[DFT-PBEsol] HfPdCuIn (F-43m), (110) face, 13.6 Å film: surface energy = 1.7 J/m2
[DFT-r2SCAN] chalcopyrite CdSiAs2 (I-42d), Nb substituting for Cd, 1 in 10: net spin moment of the cell = 1 μB, largest spin moment on one atom = 0.644 μB